formula  space group  system  functional  remark  result
SnTi2S6  P-3m1  Bi substituting for S (site 1 of 3), 16.7% Bi  PBE+D3(BJ)  doubtful  net spin moment of the cell 0.184 μB; largest spin moment on one atom 0.093 μB
FeB-type manganese monoboride  -  (001) face, d_slab = 6.1 Å  r2SCAN  doubtful: it includes the strain energy of another functional's geometry  surface energy 3.45 J/m2
HfZr  P-6m2  (11-20) face, d_slab = 8.0 Å  PBE  -  mean distance to the nearest neighbour 3.034 Å; distance between the film's outermost nuclei 6.169 Å; shortest distance between two atoms 3.009 Å
CsCaH3  R-3m  neutral Ca vacancy, under -1% of biaxial strain in the (111) plane (on the ordered crystal's own axes), 45-atom cell  r2SCAN  -  net spin moment of the cell 2 μB; largest spin moment on one atom 0.233 μB